Computed values

We ran r2SCAN+rVV10 on monolayer ScOBr stacked on monolayer HfS3 and found that its areal binding energy is 12.2 meV Å⁻², its interlayer separation is 3.44 Å and its interfacial dipole is -0.0336 eV.
We ran r2SCAN+rVV10 on monolayer CdCl2 stacked on monolayer WSTe and found that its areal binding energy is 12.6 meV Å⁻², its interlayer separation is 3.66 Å and its interfacial dipole is -0.0330 eV.
When PtTe2 on GeS is calculated with r2SCAN+rVV10, the areal binding energy is 19.7 meV Å⁻², the interlayer separation is 3.31 Å and the interfacial dipole is -0.0254 eV.
We ran r2SCAN+rVV10 on WTe2 on Mo0.5W0.5S2 and found that its areal binding energy is 17.7 meV Å⁻², its interlayer separation is 3.65 Å and its interfacial dipole is -0.102 eV.
When monolayer PtTeSe stacked on monolayer Sb2Te2Se is calculated with r2SCAN+rVV10, the areal binding energy is 15.8 meV Å⁻², the interlayer separation is 3.43 Å and the interfacial dipole is 0.221 eV.
We ran r2SCAN+rVV10 on monolayer LaOBr stacked on monolayer WSeTe and found that its areal binding energy is 12.9 meV Å⁻², its interlayer separation is 3.74 Å and its interfacial dipole is -0.0628 eV.
When monolayer WSe2 stacked on monolayer HfNCl is calculated with r2SCAN+rVV10, the areal binding energy is 14.8 meV Å⁻², the interlayer separation is 3.52 Å and the interfacial dipole is 0.0706 eV.
We ran r2SCAN+rVV10 on monolayer YOBr stacked on monolayer MoxW1−xS2 (x = 0.5) and found that its areal binding energy is 13.5 meV Å⁻², its interlayer separation is 3.46 Å and its interfacial dipole is -0.0883 eV.
When monolayer BiTeI stacked on monolayer GaSe is calculated with r2SCAN+rVV10, the areal binding energy is 11.0 meV Å⁻², the interlayer separation is 3.66 Å and the interfacial dipole is 0.00203 eV.
We ran r2SCAN+rVV10 on PbI2 on PtTe2 and found that its areal binding energy is 10.7 meV Å⁻², its interlayer separation is 3.79 Å and its interfacial dipole is -0.0657 eV.
When monolayer WSTe stacked on monolayer MoSeS is calculated with r2SCAN+rVV10 (remark: unreliable, as it has next to no gap), the areal binding energy is 18.6 meV Å⁻², the interlayer separation is 3.63 Å and the interfacial dipole is -0.331 eV.
We ran r2SCAN+rVV10 on monolayer WS2 stacked on monolayer HfSSe and found that its areal binding energy is 15.8 meV Å⁻², its interlayer separation is 3.42 Å and its interfacial dipole is -0.0291 eV.
We ran r2SCAN+rVV10 on BiOCl on MoSeS and found that its areal binding energy is 13.9 meV Å⁻², its interlayer separation is 3.32 Å and its interfacial dipole is -0.0658 eV.
When monolayer CF stacked on monolayer WSSe is calculated with r2SCAN+rVV10, the areal binding energy is 15.6 meV Å⁻² and the interlayer separation is 3.14 Å.
When monolayer GaS stacked on monolayer SnSe2 is calculated with r2SCAN+rVV10, the areal binding energy is 12.5 meV Å⁻², the interlayer separation is 3.51 Å and the interfacial dipole is -0.0368 eV.
When monolayer YOBr stacked on monolayer SnS is calculated with r2SCAN+rVV10, the areal binding energy is 12.6 meV Å⁻², the interlayer separation is 3.52 Å and the interfacial dipole is -0.144 eV.
When monolayer CaI2 stacked on monolayer Cu2WS4 is calculated with r2SCAN+rVV10, the areal binding energy is 9.04 meV Å⁻², the interlayer separation is 3.50 Å and the interfacial dipole is -0.0772 eV.
We ran r2SCAN+rVV10 on monolayer SnSb2Te4 stacked on monolayer WSTe and found that its areal binding energy is 16.3 meV Å⁻², its interlayer separation is 3.81 Å and its interfacial dipole is 0.117 eV.
We ran r2SCAN+rVV10 on monolayer MoTeSe stacked on monolayer MoSSe and found that its areal binding energy is 17.5 meV Å⁻², its interlayer separation is 3.53 Å and its interfacial dipole is 0.0380 eV.
When monolayer MoxW1−xS2 (x = 0.25) stacked on monolayer PtTe2 is calculated with r2SCAN+rVV10, the areal binding energy is 15.9 meV Å⁻², the interlayer separation is 3.58 Å and the interfacial dipole is 0.0746 eV.
When Mo0.25W0.75Se2 on WTeSe is calculated with r2SCAN+rVV10, the areal binding energy is 17.5 meV Å⁻², the interlayer separation is 3.53 Å and the interfacial dipole is -0.0131 eV.
When monolayer HfSeS stacked on monolayer PtSTe is calculated with r2SCAN+rVV10, the areal binding energy is 14.3 meV Å⁻², the interlayer separation is 3.58 Å and the interfacial dipole is 0.163 eV.
We ran r2SCAN+rVV10 on monolayer MoxW1−xTe2 (x = 0.75) stacked on monolayer In2Se3-oct (remark: unreliable, as it has next to no gap) and found that its areal binding energy is 15.7 meV Å⁻², its interlayer separation is 3.62 Å and its interfacial dipole is -0.307 eV.
When MoSi2N4 on BiITe is calculated with r2SCAN+rVV10, the areal binding energy is 14.6 meV Å⁻², the interlayer separation is 3.54 Å and the interfacial dipole is -0.125 eV.